Computed values

RPBE//rev-vdW-DF2 run on HCOOH on Ir(111) with 2.5 Me-amd nm⁻² preadsorbed, 1.61 nm² cell, Me-amd: N,N'-dimethylacetamidinate (remark: the same calculation in rev-vdW-DF2 missed its lab check on clean surfaces) finished: energy of adsorption (negative = exothermic) = -0.34 eV
r2SCAN+rVV10 run on SiHMe3 adsorbed on GaN(0001), with NH2 on three in four of the top Ga atoms and NH3 on the rest, coverage 0.95 per nm², intact (remark: not checked against measurements; the slab has an unscreened polarization field) finished: adsorption energy, defined as E(adsorbate/surface) − E(surface) − E(free adsorbate) = -0.37 eV
rev-vdW-DF2//r2SCAN+rVV10 run on GaMe3 adsorbed on α-cristobalite SiO2(101) with 4.9 OCH3 per nm², coverage 0.61 per nm², intact (remark: not checked against measurements; at best metastable, as a reacted form is lower in r2SCAN+rVV10) finished: adsorption energy, defined as E(adsorbate/surface) − E(surface) − E(free adsorbate) = -0.53 eV
r2SCAN+rVV10//rev-vdW-DF2 run on CH3 adsorbed on Al/Ni-terminated NiAl(110) precovered with 1.2 iPr-amd per nm², 1.64 nm² cell, iPr-amd: N,N'-diisopropylacetamidinate (remark: the same calculation in rev-vdW-DF2 missed its lab check on clean surfaces) finished: energy of adsorption (negative = exothermic) = -1.56 eV
RPBE//rev-vdW-DF2 run on SiH4 adsorbed on Si-terminated Mo3Si(110) precovered with 5.9 I per nm², 1.35 nm² cell (remark: the same calculation in rev-vdW-DF2 missed its lab check on clean surfaces) finished: energy of adsorption (negative = exothermic) = 0.08 eV
RPBE//rev-vdW-DF2 run on SiH₂Cl₂ adsorbed on a silicon-terminated NbSi₂(10-12) slab precovered with 9.1 chlorine atoms per nm², 1.53 nm² cell (remark: the same calculation in rev-vdW-DF2 missed its lab check on clean surfaces; the surface itself rearranges; the layer rearranges into a lower form than its reference; an adsorbed state may be short-lived; it may split as it lands; the layer has a lower arrangement that the search missed; the search may have missed a lower arrangement of the layer; may include a further rebuilding of the surface) finished: energy of adsorption (negative = exothermic) = 0.19 eV
r2SCAN+rVV10//rev-vdW-DF2 run on TiF3 adsorbed on Si/Ti-terminated Ti5Si3(0001) (remark: the same calculation in rev-vdW-DF2 missed its lab check; run without spin, with rev-vdW-DF2's change with spin added; the program warned about an electronic state) finished: energy of adsorption (negative = exothermic) = -3.78 eV, formation energy relative to Ti(s), HF(g) and H₂(g) = -7.26 eV
r2SCAN+rVV10//rev-vdW-DF2 run on CH3CH2I adsorbed on Ru(0001) precovered with 1.9 (MeCp) per nm², 1.59 nm² cell (remark: the same calculation in rev-vdW-DF2 missed its lab check on clean surfaces) finished: energy of adsorption (negative = exothermic) = -1.37 eV
RPBE//rev-vdW-DF2 run on Mo(PF₃)₆ adsorbed on the Cl-precovered (2.4 nm⁻²), Si-terminated (112) surface of tetragonal MoSi₂, 1.65 nm² cell (remark: the same calculation in rev-vdW-DF2 missed its lab check on clean surfaces) finished: energy of adsorption (negative = exothermic) = 0.47 eV, change in adsorption energy relative to the clean surface (positive = weaker binding) = 0.13 eV
HSE06-D3//r2SCAN+rVV10 run on HfCp(NMe2)3 adsorbed on fluorinated bixbyite In2O3(111), with 3.4 bridging F per nm², coverage 0.56 per nm², intact (remark: not checked against measurements; a bond of the surface opens) finished: adsorption energy, defined as E(adsorbate/surface) − E(surface) − E(free adsorbate) = -2.61 eV
RPBE-D3//r2SCAN+rVV10 run on HNMe2 adsorbed on fluorinated bixbyite Y2O3(111), with 9.3 F per nm², coverage 0.52 per nm², intact (remark: not checked against measurements; one of several forms of this termination) finished: adsorption energy, defined as E(adsorbate/surface) − E(surface) − E(free adsorbate) = -0.99 eV
r2SCAN+rVV10 run on InMe3 adsorbed on hydroxylated MgO(111), with 13.1 bridging OH per nm², coverage 1.09 per nm², intact (remark: not checked against measurements) finished: adsorption energy, defined as E(adsorbate/surface) − E(surface) − E(free adsorbate) = -1.16 eV